wurtzite AlN with Ca on 12.5% of the cation sites and Zr on 12.5% of the cation sites, stress-free, one quasi-random Al36Ca6Zr6N48 cell / r2SCAN meta-GGA / longitudinal sound speed along c at open circuit 8.77 km/s
SiO2 (amorphous, OH coverage 4.1 nm⁻²), reaction O-H* + SiMe3(NHSiMe3) → O-SiMe2(NHSiMe3)* + CH4 (first ligand exchange), 1.45 nm² cell / r²SCAN+rVV10 (remark: one patch of a glass that a learned potential made) / zero-point correction to the activation barrier (from the adsorbed state) -0.12 eV / zero-point correction to the transition-state energy (relative to the separated reactants) -0.08 eV / zero-point correction to the adsorption energy before reaction 0.04 eV / zero-point correction to the reaction energy (from the separated reactants to the separated products) -0.03 eV
zinc blende Al0.75Sc0.25N with compensating cation and N vacancies on 4.17% and 4.17% of their respective sites, stress-free, one quasi-random Al34Sc12N46 cell / r²SCAN+rVV10 / mean Bader charge of Sc 1.86 e / mean Bader charge of Al 2.48 e / mean Bader charge of N -2.32 e
rock-salt MgO, Rh on the Mg site / DD-RSH-CAM / emission width at 300 K (hole capture at charge 0) 0.87 eV
atomic H adsorbed on bare WC(0001), ending in W, coverage 1.14 per nm² / r²SCAN+rVV10 (remark: this method missed its lab check) / adsorption energy (negative if bound) -3.53 eV / adsorption energy (against half a free H2 molecule) -1.19 eV
polar orthorhombic HfO2 (Pca21, No. 29), K hopping between interstitial positions, path: the lowest for long-range travel along one line, charge +1 / DFT (PBEsol) (remark: a rival form or path lies close; not checked against measurements) / lowest principal value of the saddle's elastic dipole less the ground state's orientation average (positive if it expands the crystal) -13.3 eV / middle principal value of the saddle's elastic dipole less the ground state's orientation average (positive if it expands the crystal) 4.5 eV / highest principal value of the saddle's elastic dipole less the ground state's orientation average (positive if it expands the crystal) 18.8 eV
beta-N4Si3 (P63/m, No. 176), complex formed by B on the Si site and a Si-on-N antisite, charge +2, on the N site with 3 Si at 1.73 Å, atom: Si with 2 N at 1.88 to 2.02 Å, 2 Si at 2.22 to 2.32 Å and 1 B at 2.35 Å, part of the defect / r²SCAN ΔSCF (remark: such values missed their lab check; the frozen core may make Si's shifts 10 to 20% too large) / core-level Si 2p binding-energy shift (relative to the perfect crystal) 0.17 eV / initial-state part of the Si 2p shift (relative to the perfect crystal) 0.84 eV / final-state (screening) part of the Si 2p shift (relative to the perfect crystal) -0.67 eV
gas-phase reaction Si3H8 → SiH3SiSiH3 + H2 / RPBE//PBE0-D3(BJ) (remark: not checked against measurements) / reaction enthalpy at 298 K 208.8 kJ/mol
surface-bound SiH3Cl on (210)-oriented HfSi (silicon termination, axial lengths b < c < a) / detailed balance with unit sticking on optB88-vdW//rev-vdW-DF2 (remark: the same calculation in rev-vdW-DF2 missed its lab check on binding energies) / log10 of the desorption rate constant in s⁻¹ (200 °C) 1.4 / log10 of the desorption rate constant in s⁻¹ (300 °C) 4.1 / log10 of the desorption rate constant in s⁻¹ (400 °C) 5.9
AlSc (Pm-3m, No. 221), O hopping between interstitial positions, at the highest saddle for diffusion in three dimensions, O next to 1 Al and 2 Sc / r2SCAN meta-GGA / shortest O-Al distance 1.76 Å / shortest O-Sc distance 2.01 Å / distance of O from the nearest ideal Al site 1.38 Å / length of O's hop 2.38 Å
gas-phase ion-pair formation e⁻ + WO(OMe)2 → W(OMe)2⁺ + O⁻ + e⁻ / PBE0-D3(BJ)//ωB97X-D3(BJ) (remark: not checked against measurements) / thermochemical threshold energy at 0 K 12.31 eV
gas-phase dissociative electron attachment e⁻ + (SiMe2O)3 → C6H17O3Si3⁻ (SMILES [CH2][Si]1(C)O[Si](C)(C)O[Si](C)(C)O1) + H, parent molecule: hexamethylcyclotrisiloxane / PBE0-D3(BJ)//ωB97X-D3(BJ) (remark: not checked against measurements) / thermochemical threshold energy at 0 K 2.98 eV
the aqueous cleavage of the Si-O bond of Si(CH3)(OH)2-OH (a cluster model of a low-k organosilicate) by HF, 3 further explicit waters, etchant at 1 mol/L, an alternative to the lowest path found, associative path / PBE0-D3(BJ)/SMD//B3LYP-D4 (remark: this method missed its lab check) / Gibbs energy barrier at 25 °C (largest rise from the reactants or any minimum reached first) 76.7 kJ/mol
gaseous Si(OH)2(OMe)⁻, singlet, anion of: dihydroxo(methoxo)silicon / ωB97X-D3(BJ) / zero-point energy 1.894 eV
reaction Pt(MeCp)(CH3)3* → Pt(MeCp)(CH3)2* + CH3* on Si-terminated PtSi(011) (axes b < a < c) precovered with 3.8 N(CH3)2 per nm², 1.58 nm² cell / RPBE//rev-vdW-DF2 / energy of the transition state relative to the gas-phase reactant 1.99 eV
isolated Be⁰–Ga⁰ atom pair, lowest electronic state found, head-on collision, by centre-of-mass energy / scalar-relativistic PBE0 (remark: not checked against measurements) / distance of closest approach (at 1000 eV) 0.3023 Å / distance of closest approach (at 3000 eV) 0.1835 Å
InGaZnO4 (amorphous, quench rate = 3 K/ps), In atom (bonded to 5 O at 2.04 to 2.43 Å), defect-free, quenched sample 2 / r²SCAN with semicore states (remark: such values missed their lab check, which had only other elements; a learned potential made the glass) / quadrupole coupling C_Q of ¹¹⁵In 231 MHz
Cu(cyclo[CCHCHCHCH])(P(CH3)3) adsorbed on Cu(111) / rev-vdW-DF2 / net Bader charge on the adsorbate -0.17 e / work function change on adsorption (one adsorbate per 1.41 nm²) -1.28 eV / highest harmonic wavenumber of the adsorbate 3120 cm-1
amorphous In-Ga-Zn-O (In:Ga:Zn = 2:1:2), O atom (bonded to 2 In, 1 Ga and 1 Zn; 3.00 Å from the defect) at interstitial H (charge -1; as a hydroxyl; nearest metals Ga at 2.3 Å, In at 2.4 Å, Zn at 2.7 Å, In at 2.7 Å and Zn at 2.8 Å) / HSE06 on r²SCAN geometries (remark: such values missed their lab check; a learned potential made the glass; it may ionize in a larger cell; metals trap two of the electrons, and in HSE06 such forms are almost never as stable as charge +1) / quadrupole coupling C_Q of ¹⁷O -1.95 MHz
(30-34)[1-210] symmetrical tilt boundary in hexagonal close-packed ruthenium / r²SCAN + Landauer transport (remark: this method missed its lab check; may not be converged) / specific resistance 0.442 fΩ m² / mean electron reflection probability 42.6 % / Landauer conductance per area 0.9645 ×10¹⁵ S/m²
aqueous oxidation of the Si-Si bond of SiH2(OH)-SiH2CH3 (a cluster model of carbon-doped silicon) by HO2⁻, 3 further explicit waters, etchant at 1 mol/L, multistep oxidation / ωB97M-V/SMD//B3LYP-D4 (remark: this method missed its lab check) / electronic energy of the reactant complex relative to the separated reactants -63.7 kJ/mol / electronic energy of the first transition state relative to the separated reactants (Si-O forms) -42.2 kJ/mol / electronic energy of the intermediate relative to the separated reactants (adduct) -58.3 kJ/mol / electronic energy of the second transition state relative to the separated reactants (Si-O forms, Si-Si breaks, O-O breaks and H transfer) -32.4 kJ/mol / electronic energy of the product complex relative to the separated reactants -618.3 kJ/mol
Co_6 cluster on monolayer WS2, lowest form found, unreacted with the surface / rev-vdW-DF2 (remark: the same calculation in r2SCAN+rVV10 missed its lab check; rests on an intact structure that is metastable against reacting with the surface) / binding energy per atom against isolated adatoms (positive if bound) 0.78 eV / energy to detach one atom as an isolated adatom 1.46 eV / energy per atom relative to the bulk metal 1.89 eV / binding energy per atom against free atoms (positive if bound) 3.28 eV / energy to split into adsorbed clusters of 4 and 2 atoms 1.60 eV / energy to split into adsorbed clusters of 3 and 3 atoms 1.72 eV
the aqueous cleavage of the Si-N bond of Si(OH)2-NH in the ring Si(OH)2NH(SiH2NH)3 (a cluster model of silicon nitride) by HF2⁻, 3 further explicit waters, etchant at 1 mol/L, associative path / r²SCAN-D4/SMD//B3LYP-D4 (remark: this method missed its lab check; ωB97M-V's Si-N barriers are far below those from measured etch rates) / Gibbs energy barrier at 25 °C (largest rise from the reactants or any minimum reached first) 39.4 kJ/mol / log10 of the Eyring rate per bond in s⁻¹ (25 °C, 1 mol/L of etchant) 5.9
Hf2Si2O5N2 in the amorphous state, reaction Si-O + H2O → Si-OH + H-O of one molecule with one Si-O bond, at one 1.7 Å bond picked as typical, with the attacked Si bonded to 3 O and 1 N, and the leaving O to 2 Si and 1 Hf at angles of 121° and 127° to the bond / rev-vdW-DF2 on r²SCAN+rVV10 geometries (remark: the same calculation in r2SCAN+rVV10 missed its lab check on reaction energies; a learned potential made the glass; other bonds change too; the search is unsure in glasses with a metal) / reaction energy (from the free gas and the empty glass, negative if favourable) 0.60 eV